| Crystal | Symmetry | Method | Result | experiment |
|---|---|---|---|---|
| manganese aluminum boride (MnAlB4) | #55 | DFT (r2SCAN) | formation energy from the elements -0.07 eV/atom | - |
| Hf2Al3Y2NaO12 | #142 | PBEsol, at the ground state's structure | predicted Ce³⁺ 5d level position below the host CBM 0.71 eV | - |
| (0001)-oriented HfSbN surface | #166 | DFT (r2SCAN) | workfunction 5.43 eV | - |
| monoclinic WO3 | P21/c | r²SCAN+U | computed electronic band gap 2.20 eV | band gap = 2.7 eV |